PBE run on Al₃NSb₂ [#119] finished: E_form = -0.1 eV per atom
HSE06 run on Hf2S3Te [Ima2] finished: theoretical minimum direct energy gap = 0.477 eV
optB88-vdW run on RuPd₂Co₃Si₃ [#38] (remark: doubtful: it includes the strain energy of another functional's geometry) finished: E_form = -0.4 eV per atom
MACE-MPA-0 (machine-learned potential) run on rock-salt AgCl [Fm-3m], +3% biaxial strain in the (110) plane, other dimensions held finished: E_strain = 10.28 meV per atom, average of the two in-plane principal stresses (tension taken as positive) = 2.299 GPa
r²SCAN run on AlP [#166] finished: cell volume per atom = 15 Å^3/atom
PBEsol run on β-Ge3N4 [P63/m], +1% uniaxial strain along [1-100] finished: cell volume per atom = 12 Å^3/atom
r²SCAN+rVV10 run on NbMoSe₄ [#187], -3.6% (0001) biaxial strain finished: mean density of states in a window of roughly ±0.2 eV centred on E_F = 0.475 states/eV per atom
MACE-MPA-0 (machine-learned potential) run on TiNb₂N₃ [#71], -1% axial strain in the [001] direction finished: cell volume per atom = 10 Å^3/atom